Formula	Space group	System	measured	Functional	Remark	Result
Ga$_{5}$AlN$_{6}$	P3m1, trigonal	-	-	r2SCAN meta-GGA	-	lattice constant a 3.170 Å; lattice constant c 15.46 Å; density 5.673 g/cm³; mean distance to the nearest neighbour 1.930 Å
Cr$_{2}$Pt	Fd-3m, cubic	-	-	optPBE-vdW	-	volume 12.9 Å³ per atom
Rb2Li2PbO4	C2/m	-	-	r2SCAN meta-GGA	-	volume 14.4 Å³ per atom
C$_{2}$BiO$_{3}$	C2/m, monoclinic	(100) plane strained biaxially by -2.4%	-	G0W0+BSE	-	binding energy of the lowest direct exciton 1.511 eV; refractive index at 589 nm with excitons 2.183
Pd$_{3}$Cu$_{5}$	Cmmm, orthorhombic	-	-	r2SCAN meta-GGA	without LO-TO splitting	top optical phonon 242 cm⁻¹
Pt$_{3}$Zn$_{2}$Sb	P-3m1, trigonal	-	-	r2SCAN+SOC	-	volume 16.4 Å³ per atom
InGa$_{4}$P$_{5}$	R3m, rhombohedral	uniaxially strained by +1% along [0001]	-	DFT (PBEsol)	-	computed smallest direct gap 1.031 eV
Li2HgSiS2Se2	Fmm2	-	-	r2SCAN+SOC	-	energy of formation -0.93 eV per atom
MnAlSn	I4mm, tetragonal	-	-	DFT (PBEsol)	-	volume 15.1 Å³ per atom
TiPt$_{4}$Al$_{3}$	P4/mmm, tetragonal	-	-	N12	-	energy of formation -0.91 eV per atom
AgNi$_{2}$VS$_{4}$	P-42m, tetragonal	-	-	DFT (PBEsol)	-	volume 19.6 Å³ per atom
ZrTiO4	I-4m2	-	-	r2SCAN+D3(BJ)-ATM	-	volume 12.8 Å³ per atom
TiGeSi$_{2}$O$_{8}$	Immm, orthorhombic	(001) plane strained biaxially by +0.8%	-	r2SCAN+D3(BJ)	-	volume 8.9 Å³ per atom
VCo$_{2}$Al	Fm-3m, cubic	-	-	r2SCAN meta-GGA	-	density 6.950 g/cm³; mean distance to the nearest neighbour 2.477 Å; mean distance from V to its 8 nearest neighbours 2.477 Å
Y$_{2}$PtCuAl$_{4}$	Amm2, orthorhombic	-	-	DFT (PBEsol)	without LO-TO splitting	top optical phonon 372 cm⁻¹
alpha-cristobalite-like carbon dioxide	-	-	CO2 (solid, Pa-3): density 1.56 g/cm³ (solid)	DFT (PBEsol)	-	density 3.219 g/cm³; mean distance to the nearest neighbour 1.374 Å; lattice constant a 4.029 Å; lattice constant c 5.596 Å; mean distance from C to its 4 nearest neighbours 1.396 Å